{"compound": "gaseous Me-amd", "system": "name: the neutral radical of the N,N'-dimethylacetamidinato ligand", "method": "G0W0@ωB97X-D3(BJ)//ωB97X-D3(BJ)", "remark": "not checked against measurements", "binding energy of occupied level 7 (counted from the highest, with levels of like energy grouped) [eV]": 13.4, "binding energy of occupied level 8 (counted from the highest, with levels of like energy grouped) [eV]": 14.2, "binding energy of occupied level 9 (counted from the highest, with levels of like energy grouped) [eV]": 14.4, "binding energy of occupied level 10 (counted from the highest, with levels of like energy grouped) [eV]": 14.4, "binding energy of occupied level 11 (counted from the highest, with levels of like energy grouped) [eV]": 15.0, "binding energy of occupied level 12 (counted from the highest, with levels of like energy grouped) [eV]": 15.6}
{"compound": "AlSb", "space_group": "F-43m", "system": "recoiling Sb atom, bonded to 4 Al, 144-atom cell at 0 K, kicked about 3° off [100], 52° from pointing at a bonded neighbour, on a line that passes 2.0 Å from the Al atom 4.7 Å ahead, one trajectory after a recoil of 13.1 eV", "method": "r2SCAN", "remark": "not checked against measurements", "potential energy over the perfect crystal's (at the trajectory's highest frame) [eV]": 10.84}
{"compound": "hydroxylated α-quartz SiO2(10-10) with 7.6 vicinal silanol groups per nm²", "system": "C atom (in C2H8N, which has no bond to the surface; bonded to 3 H and N; one of 2 alike) of reacted HNMe2 (turned into C2H8N (with H from the slab, with no bond to the surface)), θ = 0.76 nm⁻²", "method": "r2SCAN on r2SCAN+rVV10 geometries", "remark": "other products may be lower", "Bader charge of C (ground state) [e]": 0.30, "Bader charge of C (with the core hole, counting its charge) [e]": -0.77, "adsorbate's gain of Bader electrons with the core hole (which overstates the charge transfer)": 0.08, "range of the initial-state C 1s shifts over the like atoms (highest less lowest) [eV]": 0.05}
{"compound": "amorphous In-Zn oxide (In:Zn = 5:1)", "system": "O atom (neighbours In at 2.08 Å (which has 6 O), In at 2.10 Å (5 O), In at 2.14 Å (6 O); 2.75 Å from the defect) at interstitial H (charge -1; as H on metal; nearest metals In at 1.9 Å, In at 2.0 Å, Zn at 2.7 Å, In at 3.2 Å and In at 3.4 Å)", "method": "r2SCAN", "remark": "not checked against measurements; a learned potential made the glass; usually not the lowest form at this charge; without the cell's charged background, about 0.2 eV higher per unit of positive charge; with the core hole its sign may differ", "initial-state O 1s binding-energy shift (relative to its element's mean in the defect-free film) [eV]": -0.45, "initial-state O 1s binding-energy shift (relative to the same atom without the defect) [eV]": -0.65}
{"compound": "(110) face of GaP, otherwise bare", "system": "reaction H* + H* → H2(g) (recombinative desorption) at two bonded surface atoms (Ga-H and P-H), lateral cell size 1.25 nm²", "method": "transition-state theory on rev-vdW-DF2//r2SCAN+rVV10", "remark": "r2SCAN+rVV10 missed its lab check on barriers; a higher saddle may lie on the way", "log10 of the rate constant of crossing the barrier in s⁻¹ (400 °C)": 1.6, "log10 of the rate constant of crossing the barrier in s⁻¹ (550 °C)": 3.7, "log10 of the rate constant of crossing the barrier in s⁻¹ (700 °C)": 5.2}
{"compound": "aqueous reaction Si(CH3)2(OH)-OH + H2O (Si–O cleavage, low-k organosilicate cluster model)", "system": "microsolvated by 3 additional waters, in pure water, direct adduct-free channel, not the lowest channel located", "method": "LC-ωPBE-D3(BJ)/SMD//B3LYP-D4", "remark": "this method missed its lab check", "Gibbs energy barrier at 25 °C (largest rise from the reactants or any minimum reached first) [kJ/mol]": 142.2}
{"compound": "aluminium nitride", "system": "substitutional Ga on the Al site next to substitutional Zn on the Al site, charge +1, spin 1, about Cs symmetry, nucleus: Al with 4 N at 1.87 to 1.91 Å, 1.91 Å from the atom with the most spin, mean of 2 alike", "method": "HSE06", "remark": "the isotropic part lacks core polarization", "isotropic ²⁷Al hyperfine coupling a [MHz]": -11.6, "axial ²⁷Al hyperfine coupling b (A∥ = a + 2b) [MHz]": 0.59}
{"compound": "wurtzite-structure AlN containing 8.33 at.% boron and 8.33 at.% gadolinium relative to total cations", "system": "stress-free, single Al40B4Gd4N48 special quasirandom structure, collective polarization reversal through the hexagonal-BN-like intermediate", "method": "r2SCAN+rVV10", "remark": "4f levels left out", "volume per cation site (at the transition state) [Å³]": 20.40, "c/a ratio (at the transition state)": 1.307, "theoretical band gap (at the transition state) [eV]": 2.99}
{"compound": "non-crystalline In–Ga–Zn oxide with [In]:[Ga]:[Zn] = 3:2:1", "system": "Zn atom (bonded to 4 O; 3.15 Å from the defect) at an O vacancy holding one H (charge -1; as H on metal; the missing O was bonded to 1 In, 2 Ga and 1 Zn; nearest metals Ga at 1.8 Å, Ga at 2.2 Å, In at 2.5 Å, Ga at 3.0 Å and Zn at 3.2 Å)", "method": "r2SCAN", "remark": "not checked against measurements; a learned potential made the glass; it may ionize in a larger cell; metals trap two of the electrons, and in HSE06 such forms are almost never as stable as charge +1; includes a lasting rearrangement of the glass; without the cell's charged background, about 0.2 eV higher per unit of positive charge; with the core hole its sign may differ", "initial-state Zn 1s binding-energy shift (relative to its element's mean in the defect-free film) [eV]": 0.10, "initial-state Zn 1s binding-energy shift (relative to the same atom without the defect) [eV]": 0.15}
{"compound": "Cu(111) surface reaction Cp + O → cyclo[CCHCHCHCH] + OH (all species adsorbed)", "method": "optB88-vdW//rev-vdW-DF2", "remark": "the same calculation in rev-vdW-DF2 missed its lab check", "activation barrier from the separately adsorbed reactants [eV]": 1.18}
{"compound": "α-quartz germanium oxide", "space_group": "P3_121, no. 152", "system": "substitutional Mg on the Ge site, magnetic moment 4 μB in charge state +2 and 3 μB in charge state +1, metastable configuration in charge states +2 and +1", "method": "DD-r2SCAN", "remark": "the same atoms are lower as another defect", "transition level above valence band (+2/+1) [eV]": 1.88, "transition level below conduction band (+2/+1) [eV]": 5.94}
{"compound": "monoclinic zirconium oxide", "system": "substitutional F on the O site next to substitutional Sr on the Zr site, charge -1, on the O site with 3 Zr at 2.05 to 2.16 Å, atom: F with 2 Zr at 2.09 to 2.23 Å, 1 Sr at 2.31 Å and 3 O at 2.45 to 2.69 Å, part of the defect", "method": "PBEsol ΔSCF on r2SCAN geometries", "remark": "such values missed their lab check, which had only other elements", "core-level F 1s binding-energy shift (relative to F on O's site at charge +1) [eV]": -0.61}